First-principles data

KH2PO3Se (Cm); GGA-PBEsol; ΔHf: -1.55 eV atom⁻¹
Mo2VSe2Te4 (P3m1); r²SCAN+SOC; magnetic moment: 0.12 μB/atom
AuIn2 (Pnma), -2% biaxial strain in the (001) plane; GGA-PBEsol; DOS within ~0.4 eV of EF: 0.370 states/eV per atom; direction-averaged in-plane stress σip (positive for tension): -1.549 GPa
Sr4TaNbO9 (P3c1); GGA-PBEsol; ΔHf: -3.03 eV atom⁻¹
EuMg5 (P6/mmm); LDA; magnetic moment: 1.19 μB/atom
InB7P6As2 (P3m1); rev-vdW-DF2; V/N: 13.8 Å³/atom
LuScRh2Te2 (P-4m2); SCAN+rVV10 (remark: doubtful: the gap is so narrow that the bands may be crossed or inverted); calculated band gap: 0.08 eV
AlPS2Se2 (P1); GGA-PBEsol; effective mass of electrons: 0.64 m_e
Cd3Mg2Se3TeS (Cm); HSE06; calculated Eg (direct): 1.753 eV
Cs2PbHgCl6 (Fm-3m); LDA; harmonic average of the effective mass of holes over crystal directions: 0.477 m_e
Cd2InSn (P21/m); GGA-PBEsol; ΔHf: 0.04 eV atom⁻¹
Ba2PtNiSe6 (Fm-3m); GGA-PBEsol; DOS within ~0.2 eV of EF: 0.900 states/eV per atom
AlAsSSe3 (P1); SCAN (remark: doubtful: it includes the strain energy of another functional's geometry); ΔHf: -0.43 eV atom⁻¹
Zr4NbC4 (I4/m); PET-OMat-S (machine-learned potential) (remark: without LO-TO splitting); top zone-centre optical mode: 634 cm-1
Fe3CoPdCu (P3m1); HSE06 (remark: doubtful: it includes the strain energy of another functional's geometry); ΔHf: -0.05 eV atom⁻¹
WAu2Ni2 (C2/m), fixed WPt2Ni2 cell; AM05; DOS within ~0.2 eV of EF: 0.616 states/eV per atom